DFT results

At the HSE06 level, a 2D sheet of F₈Sn₂Zr (space group C2/m, monoclinic) (2 layers) shows an ionization energy of 7.16 eV. According to PBEsol, a slab model of the (110) surface of TiV₅ (about 14 Å thick ({211} on the underlying cubic axes), with Nb for the outermost V) has a vacuum work function of 3.75 eV.